Computed values

compound	symmetry	system	functional	remark	energy relative to the rutile structure [meV/atom]
fluorite titanium dioxide	Fm$\bar{3}$m	-	SCAN	doubtful: it includes the strain energy of another functional's geometry	263.1
rutile germanium dioxide	P4$_{2}$/mnm	input structure in space group 58, Pnnm	rigid-ion Morse (force field)	doubtful: it includes the strain energy of another functional's geometry	-0.01